Simulation summary

Task: estimate the rev-vdW-DF2 result for the reaction H2* + I* → HI* + H* on Al-terminated θ-CuAl2(001) precovered with 6.8 I per nm² (supercell area of 1.46 nm²) (remark: not checked against measurements; the surface itself rearranges).
Answer: ΔE_rxn (species adsorbed separately) 0.11 eV

Task: estimate the r²SCAN result for a regular O atom (as a self-trapping site) near the interface of amorphous HfO2 on amorphous In3GaZn2O8 (1.3 Å deep in the a-In3GaZn2O8 layer measured from interface 1, bonded to 1 Hf and 2 In) (remark: one site in one model; one charge is only metastable; the glass itself may hold the carrier; the same calculation in HSE06 missed its lab check).
Answer: ε(+2/0) − E_VBM, a-In3GaZn2O8 -0.73 eV

Task: estimate the HISS result for the C_Si point defect near the HfO2/Si(001) interface (top interface HfO2/Si(001), no. 1, 3.2 Å on the Si side) (remark: one site in one model; shallow levels aren't counted).
Answer: charge state of lowest formation energy over the whole Si band gap 0.00 e

Task: estimate the rev-vdW-DF2 result for the reaction Mo((CH3)3CN)2(N(CH3)2)2(NH3)* → Mo((CH3)3CN)2(N(CH3)2)2(NH2)* + H* on Mo/N-terminated β-Mo2N(001) (remark: this method puts whole depositions too far uphill; the program warned about an electronic state).
Answer: ΔE_rxn (species adsorbed separately) 0.04 eV

Q: What does HSE06 on r²SCAN+rVV10 geometries give for polar orthorhombic (Pca21) Hf0.5Zr0.5O2 with Lu on 6.25% of the cation sites and compensating vacancies on 1.56% of the O sites (clamped to the polar phase's (001) plane at 0% biaxial strain, in its own lowest orientation, one quasi-random Hf15Zr15Lu2O63 cell) (remark: not checked against measurements)?
A: The calculated VBM–CBM gap (counting any defect levels) is 4.9 eV.

Task: estimate the r²SCAN + T-matrix and Boltzmann transport result for the point defect Sr_{Zn} in GaInZnO4 (R3m) (ordered structural model, uncharged defects at 1 × 10²⁶ m⁻³, orientation-averaged) (remark: this method missed its lab check; the real, disordered material conducts heat much less well).
Answer: phonon thermal conductivity at 300 K with the defect's mass mismatch but unchanged force constants 23.4 W m-1 K-1 and lattice thermal conductivity κL at 300 K including only the force-constant perturbation of the defect 16.3 W m-1 K-1

Task: estimate the r²SCAN+rVV10 result for the band of the scissor of GeH2 bonded to C and Si (mixed with the rock of CH3 bonded to Ge; one mode per cell) at the reacting site after the step GeH3CH3(g) → GeH2CH3* + H* (at the two atoms of one dimer (bare Si and bare Si)) on clean Si(001)-2×1 (2.4 nm² cell) (remark: the product may have lower forms).
Answer: band position (harmonic approximation) 866 cm^-1

Task: estimate the harmonic transition-state theory on r²SCAN+rVV10//rev-vdW-DF2 result for the reaction SiH3CH3* → CH3* + SiH3* on Si-terminated MnP-type RhSi(011) (axes b < a < c) precovered with 8.8 CH3 per nm² (supercell area of 1.58 nm²) (remark: the same calculation in rev-vdW-DF2 missed its lab check on clean surfaces' barriers; the layer rearranges into a lower form than its reference; the layer has a lower arrangement that the search missed; counts from the reactant's rearranged layer; the top may be too high, as its layer is in a higher form than the reactant's; the search may have missed a lower arrangement of the layer; only an estimate, as no saddle converged).
Answer: log₁₀ of the forward rate constant kf (s⁻¹) at 200 °C -26.2, log₁₀ of the forward rate constant kf (s⁻¹) at 300 °C -19.7 and log₁₀ of the forward rate constant kf (s⁻¹) at 400 °C -15.1

Task: estimate the HSE06-D3(BJ)//r²SCAN+rVV10 result for the reaction Al* + 3 F* + 2 H2O(g) → Al vacancy + AlF(OH)2(g) + 2 HF(g) at a top Al atom (originally bonded to 5 F) on α-AlF3(01-12) at its fivefold-coordinated site (1.92 nm² supercell) (remark: r2SCAN+rVV10 missed its lab check on which materials etch).
Answer: overall reaction energy per atom removed 6.12 eV

Task: estimate the r²SCAN+rVV10//rev-vdW-DF2 result for the reaction Ti(N(CH3)2)2Cl2(g) + 6 SiHCl3(g) → TiSi2(s) + 3 SiCl4(g) + 2 CH3NCH2(g) + SiCl2(g) + H2(g) + 6 HCl(g) (remark: this method missed its lab check, putting depositions too far uphill).
Answer: reaction energy (electronic) 9.97 eV, free energy change of the reaction at 200 °C, 1 bar of each gas 5.87 eV, free energy change of the reaction at 300 °C, 1 bar of each gas 5.13 eV and free energy change of the reaction at 400 °C, 1 bar of each gas 4.38 eV

Task: estimate the DD-PBE0 on HSE06 geometries result for a F_{i}-In_{Ga} pair in hexagonal GaN (charge 0, spin 1/2, about C1 symmetry, nucleus: Ga with 4 N at 1.90 to 1.93 Å, 1.9 Å from the atom with the most spin) (remark: this charge is never the stable one).
Answer: local spin population from Voronoi analysis -0.004 electrons

Q: What does r²SCAN give for migration of the Be interstitial in Ti2CN (I4_1/amd) (chemically ordered alloy)?
A: The QB(Be, TS) from Bader charge analysis is 1.56 e, the transition-state beryllium magnetic moment is 0 μB, the transition-state relaxation volume is 11.3 Å3, the minimum Be-N distance at the transition state is 1.51 Å, the minimum Be-C distance at the transition state is 1.63 Å and the minimum Be-Ti distance at the transition state is 1.95 Å.

Q: What does ωB97M-V//ωB97X-D3(BJ) give for the gas-phase dissociative electron attachment e⁻ + CoCp(chd) → Co(chd) + Cp⁻ (chd: 1,3-cyclohexadiene) (remark: not checked against measurements; the double hybrid and the other functionals disagree; a ground state's spin is unsure)?
A: The thermodynamic threshold energy at 0 K is 2.41 eV.

Q: What does r²SCAN+rVV10 give for the reaction N(surface) + 3 HBr(g) → 3 Br(surface) + NH3(g) on initially bare β-Si3N4(10-10), after replacing 2.3 N per nm² by 3 Br each (1.32 nm² cell) (remark: not checked against measurements; a rebuilt layer, which a real surface needn't reach)?
A: The mean differential reaction energy over the range from zero to this coverage is -4.86 eV and the mean ΔE_rxn from 1.5 nm⁻² up to this coverage is -3.57 eV.

Task: estimate the r²SCAN+rVV10 result for a short-circuited Pt(111)/wurtzite Al0.67Sc0.33N(0001)/Pt(111) capacitor (8 cation planes thick, ordered alloy with zigzag chains of the rarer cation, fcc Pt strained to fit the film, abrupt single-domain model, polarized from bottom to top, with one N moved from the film's outermost layer into the electrode at the top interface, one per 55 Å², neutral cell) (remark: not checked against measurements).
Answer: distance from the removed atom's site to the nearest scandium after ionic relaxation 2.44 Å, distance from the removed atom's site to the nearest platinum after ionic relaxation 2.08 Å, distance from the removed atom's site to the nearest nitrogen after ionic relaxation 3.00 Å, distance from the removed atom's site to the nearest aluminum after ionic relaxation 2.08 Å and distance from the moved N to the nearest Pt after relaxation 1.95 Å

Task: estimate the r²SCAN result for F-doped anatase TiO2 (I41/amd) with 1.56% of the O sites substituted (9.1×10²⁰ cm⁻³) (non-SOC calculation, ordered array of neutral impurities, host at its undoped r2SCAN lattice constants) (remark: not checked against measurements).
Answer: impurity scattering potential for electrons (rms matrix element times cell volume) at q = 0.66 Å⁻¹ and 0.12 eV from the conduction band edge 6 eV Å³